compound & space group & system & functional & remark & result \\
\hline
vacancy of Se in unsupported monolayer SnSe in the puckered phase & - & - & r²SCAN+rVV10 & such values missed their lab check & transition level above valence band (+1/0) 0.33 eV; transition level below conduction band (+1/0) 1.06 eV; transition level relative to the vacuum level (+1/0) -4.32 eV \\
nickel adatom on free-standing single-layer 1T-PtSe2 & - & - & r²SCAN+rVV10 & such values missed their lab check & transition level above valence band (+2/+1) -0.61 eV; transition level below conduction band (+2/+1) 2.18 eV; transition level relative to the vacuum level (+2/+1) -6.56 eV; transition level above valence band (+1/0) 0.52 eV; transition level below conduction band (+1/0) 1.05 eV; transition level relative to the vacuum level (+1/0) -5.43 eV \\
an extra Mo atom in amorphous Si4O5N2 & - & mean over cells' lowest sites & HSE06 on r²SCAN geometries & not checked against measurements; a learned potential made the glass & transition level above valence band (+3/+2) 0.41 eV; transition level above valence band (+2/+1) 2.02 eV; transition level above valence band (+1/0) 2.30 eV \\
Si_Sn defect in a free-standing 1T-SnS2 monolayer & - & - & r²SCAN+rVV10 & such values missed their lab check & transition level above valence band (+2/0) -0.05 eV; transition level below conduction band (+2/0) 2.00 eV; transition level relative to the vacuum level (+2/0) -7.16 eV \\
alpha-Al2O3 & R-3c, No. 167 & substitutional Sb on the Al site (SbAl), net spin 1 μB at charge -1 and 0 μB at charge -2 & r²SCAN & this method missed its lab check & transition level above valence band (-1/-2) 6.25 eV; transition level below conduction band (-1/-2) 0.90 eV \\
sinoite (Si2N2O) & - & substitutional Sb on the Si site (SbSi), in its lowest form at each charge & r²SCAN & not checked against measurements & transition level above valence band (0/-1) 2.64 eV; pressure coefficient of the transition level's height above the valence band (0/-1) 34 meV/GPa; pressure coefficient of the transition level's depth below the conduction band (0/-1) 33 meV/GPa \\
beta-Si3N4 & P6_3/m, No. 176 & substitutional Se on the N site (SeN), in its lowest form at each charge & HSE06 & a doubtful state; its two charges lie on unlike sites or axes; not checked against measurements & transition level above valence band (-1/-3) 4.54 eV; pressure coefficient of the transition level's height above the valence band (-1/-3) -28 meV/GPa; pressure coefficient of the transition level's depth below the conduction band (-1/-3) 42 meV/GPa \\
cubic C & Fd-3m, No. 227 & Mg–B defect pair (MgC–BC), in its lowest form at each charge & DD-r²SCAN & - & transition level above valence band (0/-1) 2.27 eV; pressure coefficient of the transition level's height above the valence band (0/-1) 2 meV/GPa; pressure coefficient of the transition level's depth below the conduction band (0/-1) 3 meV/GPa \\
single Mo atom adsorbed on a suspended h-BN monolayer & - & - & dielectric-dependent range-separated hybrid r²SCAN & such values missed their lab check & transition level above valence band (+1/0) 2.69 eV; transition level relative to the vacuum level (+1/0) -5.15 eV \\
substrate-free 1L-GaS with one adsorbed Sn atom & - & - & dielectric-dependent range-separated hybrid r²SCAN & such values missed their lab check & transition level above valence band (+2/+1) 0.81 eV; transition level below conduction band (+2/+1) 3.49 eV; transition level relative to the vacuum level (+2/+1) -6.53 eV; transition level above valence band (+1/0) 2.37 eV; transition level below conduction band (+1/0) 1.92 eV; transition level relative to the vacuum level (+1/0) -4.97 eV \\
monoclinic ZrO2 & P2_1/c, No. 14 & substitutional Co on the Zr site (CoZr), in its lowest form at each charge & r²SCAN & a doubtful electronic state; not checked against measurements & transition level above valence band (0/-1) 0.61 eV; pressure coefficient of the transition level's height above the valence band (0/-1) 13 meV/GPa; pressure coefficient of the transition level's depth below the conduction band (0/-1) -12 meV/GPa \\
monoclinic InGaZnO4 & P2/m, No. 10 & substitutional P on the O site (PO), with its cations ordered, on the O site with 3 In + 1 Zn neighbours at a mean 2.12 Å, net spin 0 μB at charge +7 and 1 μB at charge +6, in a metastable form at charge +6 & r²SCAN & it has rearranged away from the named sites; one charge is never the lowest (negative U); an unsure charge correction; this method missed its lab check & transition level above valence band (+7/+6) 0.78 eV; transition level below conduction band (+7/+6) 1.01 eV \\